{"formula": "Cd4SnS4Se", "sg": "#160", "xc": "HSE06", "electronic density of states near the Fermi level (within about 0.4 eV) [states/eV per atom]": 0.044}